Calculated properties

* TlCoCl3 [P63/mmc], spins parallel: PBEsol+SOC net spin moment 0.60 μB per atom
* SnRh2U2 [P4/mbm]: DFT-r2SCAN net spin moment 0.81 μB per atom
* NpCuPO [P4/nmm], +0.8% uniaxial strain along [001]: DFT-HSE06 net spin moment 0.75 μB per atom
* VTiO4 [I4_1md], +2% uniaxial strain along [100]: MGGAC net spin moment 0.17 μB per atom
* FeCuLuBaO5 [P4mm]: DFT-PBEsol (remark: not the ground state) net spin moment 0.48 μB per atom
* FeZrH [Pmma]: SOGGA net spin moment 0.32 μB per atom
* VTiK4F10 [C2/m]: DFT-PBEsol net spin moment 0.19 μB per atom
* Ni2Co3Ti [Amm2], on the lattice of FeCo3Ni2: DFT-r2SCAN net spin moment 0.86 μB per atom
* Mn2NbTe6 [C2/m], +1.6% biaxial strain in the (010) plane: rVV10 net spin moment 0.47 μB per atom
* GaCr4Te4Se4 [F-43m], on the lattice of Mo4GaTe4Se4: DFT-PBEsol net spin moment 0.08 μB per atom
* Co3NbSi2 [P4/mmm]: MS2 net spin moment 0.24 μB per atom
* ErAgIn [P-62m]: DFT-PBEsol net spin moment 0.86 μB per atom
* WCoSr2O6 [Fm-3m], on the lattice of Ba2CoWO6: DFT-PBEsol net spin moment 0.30 μB per atom
* PdCo2Fe2Ni2 [Pm], Pm order with 42% unlike pairs: HSEsol net spin moment 1.75 μB per atom
* Mn2Zn2N [P4/mmm], on the lattice of Mn2Cu2N: PBEsol+SOC net spin moment 1.00 μB per atom
* AlCrF6 [Fm-3m]: LDA+U net spin moment 0.38 μB per atom
* PdF2-type NiF2 [Pa-3], spins tetrahedral: PBEsol+U net spin moment 0.00 μB per atom
* Co2Ag5S4Br [I4mm], on the lattice of Na5Co2S4Br: DFT-HSE06 net spin moment 0.00 μB per atom
* PtFe2W [I-4m2]: TASK net spin moment 0.97 μB per atom
* Pt6NiFe [I4/mmm]: PBEsol+SOC net spin moment 0.67 μB per atom
* W3VSe7Te [P3m1]: HSE06+D3(BJ) net spin moment 0.08 μB per atom
* GaMn3 [Pmm2], at 4 GPa: DFT-r2SCAN net spin moment 2.63 μB per atom [measured: GaMn3 (D022, I4/mmm) at ambient pressure: saturation moment per atom 0.26 μB]
* Mn2Ag2NiO6 [R3]: rMS-RPBEl net spin moment 0.18 μB per atom
* In3Ni2Co [P-3m1]: AM05 net spin moment 0.06 μB per atom